Computed values

PuScCdO6 (space group P-31c, No. 163) by r²SCAN+U → saturation magnetic polarisation Js 0.097 T
La2CoIr4P3 (space group P-4m2) by r2SCAN → saturation magnetic polarisation Js 0.17 T, spin polarization ratio at the Fermi level -22 %
MnRhSnO6 (space group P42nm) by r²SCAN+U → saturation magnetic polarisation Js 0.24 T
Al2W3V3 (space group Pmm2, No. 25) by r2SCAN → saturation magnetic polarisation Js 0.069 T, spin polarization ratio at the Fermi level -25 %
Al3RuLa10 (space group P63/mmc, No. 194) by r2SCAN → saturation magnetic polarisation Js 0.046 T, spin polarization ratio at the Fermi level -4 %
NpCs3Br6 (space group P21/c, No. 14) by r²SCAN+U → saturation magnetic polarisation Js 0.10 T
AmCs3F8 (space group I4/mmm, No. 139) by r2SCAN → saturation magnetic polarisation Js 0.18 T
PaLa3Na3S8 (space group R-3m, No. 166) by r²SCAN+rVV10 → saturation magnetic polarisation Js 0.029 T
BaCaVO9P2 (space group P21/c, No. 14) by r²SCAN+U → saturation magnetic polarisation Js 0.064 T
MgTiSnP3O12 (space group R3c, No. 161) by r²SCAN+U → saturation magnetic polarisation Js 0.052 T
UAg2TlCl8 (space group P-1, No. 2) by r²SCAN+U → saturation magnetic polarisation Js 0.031 T
RhCo6Sc12 (space group Im-3, No. 204) by r2SCAN → saturation magnetic polarisation Js 0.020 T, spin polarization ratio at the Fermi level -36 %
Pd7Co (space group Fm-3m, No. 225) by r2SCAN → saturation magnetic polarisation Js 0.46 T, spin polarization ratio at the Fermi level -62 %
PaCeSr2P4 (space group P2/m, No. 10) by r²SCAN+rVV10 → saturation magnetic polarisation Js 0.051 T, spin polarization ratio at the Fermi level 70 %
C4H16Cl2CuN4O8 (space group P-1, No. 2) by r²SCAN+U+rVV10 → saturation magnetic polarisation Js 0.038 T
Ba4Cu6F19 (space group I23) by r²SCAN+U → saturation magnetic polarisation Js 0.14 T, spin polarization ratio at the Fermi level -100 %
U2CeLi6N6 (space group P-3, No. 147) by r2SCAN → saturation magnetic polarisation Js 0.26 T, spin polarization ratio at the Fermi level 100 %
PtFe8Ta3 (space group R3m, No. 160) by r2SCAN → saturation magnetic polarisation Js 1.22 T, spin polarization ratio at the Fermi level -18 %
PtCo6Fe (space group C2/m, No. 12) by r2SCAN → saturation magnetic polarisation Js 1.82 T, spin polarization ratio at the Fermi level -67 %
C16H34Cu2N8O2PtS4 (space group P-1, No. 2) by r²SCAN+rVV10 → saturation magnetic polarisation Js 0.036 T
Cu2Tl3Br4Cl2 (space group I4/mmm, No. 139) by r²SCAN+rVV10 → saturation magnetic polarisation Js 0.010 T, spin polarization ratio at the Fermi level -9 %
PuCuNaS3 (space group Cmcm, No. 63) by r2SCAN → saturation magnetic polarisation Js 0.36 T
NbBa3F10 (space group Cmcm, No. 63) by r2SCAN → saturation magnetic polarisation Js 0.053 T
CuEu2Te4 (space group P-4m2, No. 115) by r²SCAN+rVV10 → saturation magnetic polarisation Js 0.80 T, spin polarization ratio at the Fermi level 83 %